Computed values

1. Ag2Hg2Te3O12 (P21/c): r2SCAN elastic constant C11 234 GPa, elastic constant C12 56.3 GPa, elastic constant C13 50.8 GPa, elastic constant C22 98.2 GPa, elastic constant C23 51.6 GPa, elastic constant C33 88.7 GPa
2. orthorhombic ZrV2P (Cmcm, #63): r2SCAN elastic constant C44 103 GPa, elastic constant C55 119 GPa, elastic constant C66 119 GPa
3. HfGe (Pnma): r2SCAN elastic constant C44 44.1 GPa, elastic constant C55 76.4 GPa, elastic constant C66 129 GPa
4. triclinic C18H46Cl2N2O2Si2 (P-1, #2): r²SCAN+rVV10 elastic constant C11 23.9 GPa, elastic constant C12 5.3 GPa, elastic constant C13 7.4 GPa, elastic constant C22 16.7 GPa, elastic constant C23 12.4 GPa, elastic constant C33 24.3 GPa
5. triclinic BiCu2VO6 (P-1, #2): r2SCAN elastic constant C45 -0.5 GPa, elastic constant C46 0.0 GPa, elastic constant C56 -5.8 GPa
6. YAlO3 (Imma): r2SCAN elastic constant C44 128 GPa, elastic constant C55 93.0 GPa, elastic constant C66 64.4 GPa
7. TbTaO4 (C2/c): r2SCAN elastic constant C46 -5.6 GPa
8. orthorhombic HfPd3In2 (Cmmm, #65): r2SCAN elastic constant C44 48.3 GPa, elastic constant C55 48.5 GPa, elastic constant C66 32.2 GPa
9. tetragonal Ni6SiAs (P4/mmm, #123): r2SCAN elastic constant C11 327 GPa, elastic constant C12 170 GPa, elastic constant C13 168 GPa, elastic constant C33 323 GPa, elastic constant C44 105 GPa, elastic constant C66 114 GPa
10. monazite-type strontium selenate: r2SCAN elastic constant C11 126 GPa, elastic constant C12 30.7 GPa, elastic constant C13 33.9 GPa, elastic constant C22 118 GPa, elastic constant C23 37.2 GPa, elastic constant C33 107 GPa
11. orthorhombic Ag3Au3Al2 (Pmmm, #47): r2SCAN (remark: elastically unstable) elastic constant C11 198 GPa, elastic constant C12 61.4 GPa, elastic constant C13 129 GPa, elastic constant C22 192 GPa, elastic constant C23 123 GPa, elastic constant C33 132 GPa
12. SrFeP2O7 (P21/c): r²SCAN+U elastic constant C44 30.9 GPa, elastic constant C55 44.0 GPa, elastic constant C66 46.0 GPa, elastic constant C15 11.8 GPa, elastic constant C25 10.3 GPa, elastic constant C35 0.7 GPa
13. monoclinic Hf3Zn2Ga4 (C2/m, #12): r2SCAN elastic constant C11 245 GPa, elastic constant C12 81.8 GPa, elastic constant C13 47.8 GPa, elastic constant C22 235 GPa, elastic constant C23 81.6 GPa, elastic constant C33 249 GPa
14. orthorhombic sodium tetrachlorogallate (P212121, #19): r²SCAN+rVV10 elastic constant C44 6.9 GPa, elastic constant C55 8.9 GPa, elastic constant C66 7.9 GPa
15. Ta6V5Ru (Immm): r2SCAN elastic constant C44 69.8 GPa, elastic constant C55 75.5 GPa, elastic constant C66 65.4 GPa
16. cubic Sr2MgSn (Fm-3m, #225): r2SCAN elastic constant C11 43.8 GPa, elastic constant C12 20.7 GPa, elastic constant C44 28.8 GPa